Computed values

formula	symmetry	theory	remark	E_mix (ref. WMo2ReSe8 and WHf2ReSe8, both Pmm2) [meV atom⁻¹]
WHfMoReSe8	Pmm2	r2SCAN+rVV10	doubtful: it includes the strain energy of another functional's geometry	40.39